Computed values

- Sc5GaN6 in P3m1, No. 156, using the In5GaN6 cell parameters: GGA-PBEsol calculated band-gap energy 2.16 eV
- Mg3SeTe2 in P63mc: GGA-PBE harmonic mean of the directional hole effective masses 0.623 m_0, G_VRH 13.04 GPa, Young's modulus (Voigt–Reuss–Hill average) 34.99 GPa, elastic stiffness constant C11 55.54 GPa, elastic stiffness constant C12 29.60 GPa
- ordered In0.5Al0.5S0.75Se0.25 in Pm, No. 6, +0.75% isotropic strain within the (010) plane: LDA harmonic mean of the directional hole effective masses 0.539 m_0
- ordered Mg0.75Zn0.25O in Imm2, No. 44, ε_[100] = -2%, uniaxial: GGA-PBE electron band mass 0.31 m_0
- Zr2TiPtSi4 in Pm, No. 6, +1% isotropic strain within the (001) plane: r²SCAN electronic density of states near the Fermi level (within about 0.2 eV) 0.457 states/eV per atom, strain-induced change in total energy 0.568 meV/atom
- MgZnO2 in R-3m, +3% uniaxial strain along [0001]: GGA-PBE calculated band-gap energy 2.21 eV; vs expt.: Mg0.5Zn0.5O (alloy): band gap = 4.5 eV (film)
- Ca3P2 in P-3m1, No. 164, ε_[11-20] = -1%, uniaxial: GLLB-SC electron band mass 0.66 m_0
- Pb2HfSnO6 in I4mm, No. 107, at 6 GPa: AM05 cell volume per atom 13.6 Å³ per atom
- IrCu in R-3m, No. 166: r²SCAN electronic density of states near the Fermi level (within about 0.2 eV) 1.130 states/eV per atom, ⟨vF⟩ 3.803 10⁵ m/s, energy relative to the P-1 phase -351.1 meV/atom
- CaTiFe4 in F-43m, No. 216, using the CaZrFe4 cell parameters: rev-vdW-DF2 (remark: doubtful) net magnetization 0.91 μ_B/atom
- Ga2PAs in P3m1: HSEsol calculated direct band gap 1.526 eV; vs expt.: GaP0.5As0.5 (alloy, F-43m): smallest direct gap = 2.04 eV (polycrystal, 1e+17 carriers per cm³, 300 K, electroreflectance)
- ordered Mg0.5Zn0.5Te in P-4m2, No. 115: GGA-PBEsol D_calc 4.696 g/cm3, mean distance to the closest neighbouring atom 2.676 Å, lattice parameter a 4.393 Å, lattice constant c 6.320 Å, mean Mg-site bond distance (CN = 4) 2.770 Å
- GeSi2N4 in Cc, -2% uniaxial strain along [001]: MACE-MPA-0 (machine-learned potential) cell volume per atom 10.3 Å³ per atom
- Cs2Mn3N2Se in P6/mmm, No. 191: GGA-PBE (remark: not the ground state; doubtful) mean distance to the closest neighbouring atom 2.539 Å, lattice constant c 7.215 Å
- ordered Hg0.5Zn0.5PtF6 in P-1, No. 2: GGA-PBEsol cell volume per atom 12.9 Å³ per atom
- Y4As2S3 in P-6m2, No. 187: r²SCAN cell volume per atom 25.5 Å³ per atom